Calculated properties

Task: estimate the RPBE//r2SCAN+rVV10 result for the ligand transfer F* + SiBr4 → Br* + SiFBr3, which hands Br to a top Ga atom (originally bonded to 3 F and 2 O) on fluorine-passivated β-Ga2O3(010) with 11.6 fluorine atoms per nm² (1.37 nm^2 surface supercell) (remark: not checked against measurements; the surface is metastable, as it has a lower form).
Answer: adsorption energy before reaction (negative if bound) 0.63 eV, reaction energy (from the separated reactants to the separated products) -0.75 eV, reaction energy (from the separated reactants to the adsorbed products, before desorption) -0.21 eV, desorption energy of the gaseous product -0.54 eV and reaction energy (from the separated reactants to the separated products, in the surface's lowest form found) -0.85 eV

Q: What does RPBE//r2SCAN+rVV10 give for the ligand transfer F* + SiCl2(CH3)2 → Cl* + SiFCl(CH3)2, which hands Cl to a top Hf atom (originally bonded to 6 F) on HfF4 (100) (1.52 nm^2 surface supercell) (remark: not checked against measurements)?
A: The adsorption energy before reaction (negative if bound) is 0.36 eV, the reaction energy (from the separated reactants to the separated products) is -0.05 eV, the reaction energy (from the separated reactants to the adsorbed products, before desorption) is 0.35 eV and the desorption energy of the gaseous product is -0.41 eV.

Task: estimate the RPBE//r2SCAN+rVV10 result for the reaction Ga(CH3)3(g) → Ga(CH3)2* + CH3* (dissociative adsorption; Ga(CH3)2 goes to the P atom and CH3 to the Ga atom) at the two atoms of one dimer (bare Ga and bare P) on clean GaP(001)-2×4 with mixed dimers (2.36 nm² cell) (remark: not checked against measurements).
Answer: adsorption energy before reaction (negative if bound) -0.15 eV and reaction energy (from the separated reactants to the product) -0.68 eV

Q: What does r2SCAN+rVV10 give for the etch step (*N)2(*NH)SiF + H2O(g) → (*N)2SiF(OH)···*NH2 (H2O adding across the Si-N back bond (to *NH); biaxially strained by +2%) on (0001)-oriented β-Si3N4 covered by NH2 and NH species at respective areal densities of 6.0 and 6.0 per nm² (supercell cross-section 1.56 nm²) (remark: not checked against measurements)?
A: The adsorption energy before reaction (negative if bound) is -0.45 eV and the reaction energy (from the separated reactants to the product) is 0.48 eV.

Task: estimate the HSE06-D3(BJ)//r2SCAN+rVV10 result for the etch step HF(g) → F (on 1 In) + H (on 1 O) (HF splitting its H-F bond, starting over In and O) on fluorinated bixbyite In2O3(111), with 3.4 bridging F per nm² (1.78 nm² cell) (remark: not checked against measurements).
Answer: adsorption energy before reaction (negative if bound) -1.07 eV and reaction energy (from the separated reactants to the product) -1.08 eV

Task: estimate the r2SCAN+rVV10 result for the etch step (*O)3Si(CF3) + HF(g) → (*O)3SiF + CHF3(g) (HF replacing CF3) on α-cristobalite SiO2(101) surface with 4.9 single silanols/nm² (supercell cross-section 1.63 nm²) (remark: not checked against measurements).
Answer: adsorption energy before reaction (negative if bound) -0.67 eV, reaction energy (from the separated reactants to the separated products) -1.82 eV, reaction energy (from the separated reactants to the adsorbed products, before desorption) -2.12 eV and desorption energy of the gaseous product 0.31 eV

Task: estimate the rev-vdW-DF2//r2SCAN+rVV10 result for the reaction Si2H6(g) → SiH3* + SiH3* (dissociative adsorption) at two bonded surface atoms (bare Ge and bare Ge) on Si(110) surface with all other surface sites capped by H (periodic surface cell, 1.25 nm²) (remark: not checked against measurements).
Answer: adsorption energy before reaction (negative if bound) -0.39 eV and reaction energy (from the separated reactants to the product) -1.76 eV

Task: estimate the ωB97M-V//r2SCAN+rVV10 result for the ligand transfer O* + Hacac → O-H* + acac*, which hands acac to a top Ti atom (originally bonded to 5 O) on bare anatase TiO2(101) (1.55 nm^2 surface supercell) (remark: not checked against measurements).
Answer: adsorption energy before reaction (negative if bound) -1.36 eV and reaction energy (from the separated reactants to the product) -1.55 eV

Q: What does RPBE//r2SCAN+rVV10 give for the etch step (*Ge)SiHF2 + HCl(g) → *GeH + SiHClF2(g) (HCl breaking the last Si-Ge back bond) on slab of Ge(111) whose top-layer atoms are each capped with one H (supercell cross-section 1.25 nm²) (remark: not checked against measurements)?
A: The adsorption energy before reaction (negative if bound) is 0.02 eV, the reaction energy (from the separated reactants to the separated products) is -0.85 eV, the reaction energy (from the separated reactants to the adsorbed products, before desorption) is -0.75 eV and the desorption energy of the gaseous product is -0.10 eV.

Q: What does r2SCAN+rVV10 give for the etch step (*Si)2(*SiH)SiH + H2O(g) → (*Si)(*SiH)SiH(OH) + *SiH (H2O breaking the Si-Si back bond) on Si(100)-(2×1) passivated with one H per dimer atom (two per dimer) (1.18 nm^2 surface supercell) (remark: not checked against measurements)?
A: The adsorption energy before reaction (negative if bound) is -0.25 eV and the reaction energy (from the separated reactants to the product) is -0.06 eV.

Task: estimate the HSE06-D3(BJ)//r2SCAN+rVV10 result for the reaction SiCl4(g) → SiCl3* + Cl* (dissociative adsorption; SiCl3 goes to the C atom and Cl to the Si atom) at an atom of a step's edge and a top atom bonded to it (bare Si and bare C) on otherwise H-covered 4H-SiC(000-1) with bilayer steps (2.62 nm² cell) (remark: not checked against measurements).
Answer: adsorption energy before reaction (negative if bound) -0.58 eV and reaction energy (from the separated reactants to the product) -3.70 eV

Task: estimate the HSE06-D3(BJ)//r2SCAN+rVV10 result for the ligand transfer F* + SiCl2(CH3)2 → Cl* + SiFCl(CH3)2, which hands Cl to a top Zr atom (originally bonded to 5 F and 3 O) on F-terminated m-ZrO2(-111) (18.0 F nm⁻²) (1.33 nm^2 surface supercell) (remark: not checked against measurements; the starting site has a lower form; the surface is metastable, as it has a lower form).
Answer: adsorption energy before reaction (negative if bound) -0.73 eV, reaction energy (from the separated reactants to the adsorbed products, before desorption) -0.58 eV and reaction energy (from the separated reactants to the separated products, in the surface's lowest form found) -0.10 eV

Task: estimate the rev-vdW-DF2//r2SCAN+rVV10 result for the reaction BH3(g) → BH2* + H* (dissociative adsorption; BH2 goes to the Ge atom and H to the Sn atom) at neighbouring atoms of two dimers in one row (bare Ge and bare Sn) on clean Ge(001) 2×1 (periodic surface cell, 2.56 nm²) (remark: not checked against measurements).
Answer: adsorption energy before reaction (negative if bound) -1.19 eV, reaction energy (from the separated reactants to the product) -0.50 eV and reaction energy (from the separated reactants to the product, at the best site found) -1.07 eV

Q: What does rev-vdW-DF2//r2SCAN+rVV10 give for the reaction H2(g) + CH3* → H* + CH4(g) (exchange with a surface group; the molecule's H atom bonds to the surface group's C atom, and the rest of the molecule stays on the surface) at a surface Ga atom on otherwise clean GaAs(001)-c(4×4)α (a neighbouring As bears H, the dimer is the middle one of its block, 1.28 nm² cell) (remark: not checked against measurements)?
A: The adsorption energy before reaction (negative if bound) is -0.06 eV, the reaction energy (from the separated reactants to the separated products) is -0.26 eV, the reaction energy (from the separated reactants to the adsorbed products, before desorption) is -0.40 eV and the desorption energy of the gaseous product is 0.14 eV.

Q: What does r2SCAN+rVV10 give for the reaction SiH3(NiPr2) → SiH3* + NiPr2* (dissociative adsorption) on uncovered Mo(110) surface (periodic surface cell, 1.12 nm²) (remark: not checked against measurements)?
A: The adsorption energy before reaction (negative if bound) is -3.18 eV, the reaction energy (from the separated reactants to the product) is -3.34 eV and the reaction energy (from the separated reactants to the product, at the best site found) is -3.75 eV.

Q: What does rev-vdW-DF2//r2SCAN+rVV10 give for the reaction Cl(g) + H* → HCl(g) (abstraction by a radical) at a surface Ge atom on hydrogen-terminated Ge(111) surface (periodic surface cell, 1.25 nm²) (remark: not checked against measurements)?
A: The adsorption energy before reaction (negative if bound) is -1.88 eV, the reaction energy (from the separated reactants to the separated products) is -1.85 eV, the reaction energy (from the separated reactants to the adsorbed products, before desorption) is -2.06 eV and the desorption energy of the gaseous product is 0.21 eV.

Task: estimate the ωB97M-V//r2SCAN+rVV10 result for the etch step *HfF5 + HCl(g) → *HfF5-Cl + H (on 1 F) (HCl splitting its H-Cl bond) on fluorinated monoclinic HfO2(-111), with 18.3 F per nm² (1.31 nm² cell) (remark: not checked against measurements; the surface is metastable, as it has a lower form).
Answer: adsorption energy before reaction (negative if bound) -0.38 eV

Q: What does RPBE//r2SCAN+rVV10 give for the etch step *Mg + *OH + HCl(g) → *Mg-Cl + H2O(g) (HCl turning OH into H2O; once the site has reacted with 1 HCl) on bare MgO(100) slab (supercell cross-section 1.41 nm²) (remark: not checked against measurements)?
A: The adsorption energy before reaction (negative if bound) is -0.31 eV and the reaction energy (from the separated reactants to the separated products) is 0.46 eV.

Task: estimate the HSE06-D3(BJ)//r2SCAN+rVV10 result for the etch step CH3F(g) → CH3 (on 1 O) + F (on 1 In and 1 Zn) (CH3F breaking its C-F bond) on amorphous InGaZnO4 at zero adsorbate coverage (1.16 nm^2 surface supercell) (remark: not checked against measurements; one patch of a glass that a learned potential made).
Answer: adsorption energy before reaction (negative if bound) -0.75 eV and reaction energy (from the separated reactants to the product) -0.40 eV

Task: estimate the RPBE//r2SCAN+rVV10 result for the ligand transfer F* + SiCl2(CH3)2 → Cl* + SiFCl(CH3)2, which hands Cl to a top Zr atom (originally bonded to 6 F) on β-ZrF4(100) (1.54 nm² cell) (remark: not checked against measurements).
Answer: adsorption energy before reaction (negative if bound) 0.42 eV, reaction energy (from the separated reactants to the separated products) -0.03 eV, reaction energy (from the separated reactants to the adsorbed products, before desorption) 0.53 eV and desorption energy of the gaseous product -0.56 eV

Q: What does HSE06-D3(BJ)//r2SCAN+rVV10 give for the reaction Si2H6(g) → SiH3* + SiH3* (dissociative adsorption) at the two atoms of one dimer (bare Si and bare Si) on otherwise H-covered Si(001)-2×1, with one Ga atom just under the site (2.36 nm² cell) (remark: not checked against measurements)?
A: The adsorption energy before reaction (negative if bound) is -0.64 eV and the reaction energy (from the separated reactants to the product) is -2.04 eV.

Q: What does rev-vdW-DF2//r2SCAN+rVV10 give for the reaction PH3(g) → PH2* + H* (dissociative adsorption) at the two atoms of one dimer (bare Si and bare Si) on Si0.25Ge0.75 (001) surface, 2×1 reconstruction, no adsorbates (periodic surface cell, 2.51 nm²) (remark: not checked against measurements; one random arrangement of the alloy)?
A: The adsorption energy before reaction (negative if bound) is -1.09 eV and the reaction energy (from the separated reactants to the product) is -2.02 eV.

Q: What does rev-vdW-DF2//r2SCAN+rVV10 give for the etch step HCl(g) → Cl (on 1 Ru) + H (on 1 O) (HCl splitting its H-Cl bond, starting over Ru and O) on Ru(0001), with a quarter layer of O in hcp hollows (2×2) (1.01 nm² cell) (remark: not checked against measurements)?
A: The adsorption energy before reaction (negative if bound) is -0.61 eV and the reaction energy (from the separated reactants to the product) is -1.02 eV.

Task: estimate the rev-vdW-DF2//r2SCAN+rVV10 result for the etch step HBr(g) → Br (on 1 Ga) + H (on 1 As) (HBr splitting its H-Br bond, starting over Ga and As) on bare In0.5Ga0.5As(110) (1.46 nm² cell) (remark: not checked against measurements; the alloy is an ordered stand-in).
Answer: adsorption energy before reaction (negative if bound) -0.31 eV, reaction energy (from the separated reactants to the product) -1.12 eV and energy of the same dissociation (from the separated reactants to its lowest product found, which may be bonded otherwise than in the equation) -1.27 eV